| Crystal | Space group | System | Method | Remark | Result |
|---|---|---|---|---|---|
| La$_3$Pt$_8$Zn | Cm, no. 8 | neutral La vacancy (next to 1 La, 12 Pt and 3 Zn), supercell size: 36 atoms | HSE06 | - | density of states within about 0.4 eV of the Fermi level 0.393 states/eV per atom |
| ruthenium | - | substitutional Ag, 6.25% Ag-doped | PBEsol | - | density of states within about 0.4 eV of the Fermi level 0.915 states/eV per atom |
| Ba$_2$Ga$_3$Si | Fmmm, no. 69 | As substituting for Si, 1 of 4 replaced | r2SCAN | - | density of states within about 0.4 eV of the Fermi level 0.381 states/eV per atom |
| delafossite YbAgO$_2$ | - | neutral Yb vacancy, supercell size: 28 atoms | r2SCAN | doubtful | density of states within about 0.4 eV of the Fermi level 1.906 states/eV per atom |
| Nb3S4 | P63/m | V substituting for Nb, 1 in 12 | LDA | - | density of states within about 0.4 eV of the Fermi level 0.459 states/eV per atom |
| LaPtAl | Pnma, no. 62 | - | HSE06 | - | density of states within about 0.4 eV of the Fermi level 0.416 states/eV per atom |
| ScIr$_2$NiB | P4/mmm, no. 123 | neutral Sc vacancy, supercell size: 30 atoms | LDA | doubtful: the average over energy may be far from the value at the Fermi level itself, and can even change the other way | density of states within about 0.4 eV of the Fermi level 0.565 states/eV per atom |
| VIr3 | Pm-3m | - | r2SCAN+D3(BJ) | - | density of states within about 0.4 eV of the Fermi level 0.575 states/eV per atom |
| Ba2Nb5O9 | P4/mmm | Se substituting for O (site 1 of 4), 1 in 18 | r2SCAN+SOC | - | density of states within about 0.4 eV of the Fermi level 0.245 states/eV per atom |
| ZrV$_4$Mo | F$\bar{4}$3m, no. 216 | - | LDA | - | density of states within about 0.4 eV of the Fermi level 1.331 states/eV per atom |
| LaIrSbO$_6$ | P312, no. 149 | - | SCAN+rVV10 | doubtful: the cell's symmetry or starting geometry may have kept it from a lower structure | density of states within about 0.4 eV of the Fermi level 0.425 states/eV per atom; spin polarisation near the Fermi level -62.47 % |
| MoW2Pt6Cu3 | Cmmm | - | HSE06 | - | density of states within about 0.4 eV of the Fermi level 0.378 states/eV per atom |
| Hf$_3$Pd$_5$ | P4/mmm, no. 123 | - | PBEsol | - | density of states within about 0.4 eV of the Fermi level 0.533 states/eV per atom |
| A15 Nb$_3$Si | Pm$\bar{3}$n, no. 223 | Sb substituting for Nb, 1 of 24 replaced | HISS | - | density of states within about 0.4 eV of the Fermi level 0.564 states/eV per atom |
| WRh$_2$ | I4$_1$/amd, no. 141 | - | HSE06 | - | density of states within about 0.4 eV of the Fermi level 0.507 states/eV per atom |
| MgLaPd$_2$Ga | I$\bar{4}$m2, no. 119 | Si substituting for Ga, 1 of 5 replaced | HSE06 | - | density of states within about 0.4 eV of the Fermi level 0.489 states/eV per atom |
| AgP$_2$F$_{12}$ | - | As substituting for P in a sheet, 1 of 6 replaced | HSE06 | doubtful: the average over energy may be far from the value at the Fermi level itself, and can even change the other way | density of states within about 0.4 eV of the Fermi level 0.174 states/eV per atom |
| Ru2Co3Ni2 | Cm | neutral Ni vacancy (next to 6 Co, 2 Ni and 4 Ru), 28-atom cell | HSE06 | - | density of states within about 0.4 eV of the Fermi level 0.391 states/eV per atom; spin polarisation near the Fermi level -24.62 %; net spin moment of the cell 41.9 μB; largest spin moment on one atom 2.322 μB |
| EuPt$_4$In | F$\bar{4}$3m, no. 216 | Sr substituting for Eu, 1 of 4 replaced | r2SCAN-L | - | density of states within about 0.4 eV of the Fermi level 1.181 states/eV per atom; spin polarisation near the Fermi level 68.30 %; net spin moment of the cell 19.94 μB; largest spin moment on one atom 6.393 μB |
| Cu$_{17}$In$_2$ | R$\bar{3}$m, no. 166 | - | r2SCAN | - | density of states within about 0.4 eV of the Fermi level 0.332 states/eV per atom |
| Ag$_7$In$_2$Sn | Cm, no. 8 | - | r2SCAN | - | density of states within about 0.4 eV of the Fermi level 0.283 states/eV per atom |
| A15 V$_3$Pd | - | - | HSE06 | - | density of states within about 0.4 eV of the Fermi level 0.905 states/eV per atom |
| Sc5Pd2Au | I4/mcm | - | r2SCAN | - | density of states within about 0.4 eV of the Fermi level 1.033 states/eV per atom |
| Sr$_3$InO | Pm$\bar{3}$m, no. 221 | - | r2SCAN | - | density of states within about 0.4 eV of the Fermi level 0.626 states/eV per atom |
| Nb$_3$Mo$_2$CrC$_4$N$_2$ | C2/m, no. 12 | - | optB88-vdW | not the ground state; doubtful | density of states within about 0.4 eV of the Fermi level 0.512 states/eV per atom |
| Sc$_4$RuRh$_2$Sn | R$\bar{3}$m, no. 166 | neutral Sn-on-Sc antisite (14-fold site), supercell size: 32 atoms | HSE06 | - | density of states within about 0.4 eV of the Fermi level 0.355 states/eV per atom |
| TiNi$_4$Cu | F$\bar{4}$3m, no. 216 | neutral Cu-on-Ni antisite, supercell size: 24 atoms | WC | - | density of states within about 0.4 eV of the Fermi level 0.718 states/eV per atom |
| Fe2B3 | P63/mmc | Ni substituting for Fe, 6.25% Ni | HSE06 | - | density of states within about 0.4 eV of the Fermi level 0.188 states/eV per atom |
| Ca$_3$Pd$_2$Ga$_3$Ge | P31m, no. 157 | neutral Ga vacancy, supercell size: 27 atoms | rev-vdW-DF2 | - | density of states within about 0.4 eV of the Fermi level 0.417 states/eV per atom |
| Fe3Ge | Pm-3m | Re substituting for Ge, 1 in 8 | r2SCAN | doubtful | density of states within about 0.4 eV of the Fermi level 0.581 states/eV per atom; spin polarisation near the Fermi level -16.64 %; net spin moment of the cell 61.12 μB; largest spin moment on one atom 2.747 μB |
| Pt$_2$PdAl | P4/mbm, no. 127 | - | r2SCAN+SOC | - | density of states within about 0.4 eV of the Fermi level 0.546 states/eV per atom |
| Hf$_3$Rh$_2$In$_3$ | P31m, no. 157 | - | rev-vdW-DF2 | - | density of states within about 0.4 eV of the Fermi level 0.453 states/eV per atom |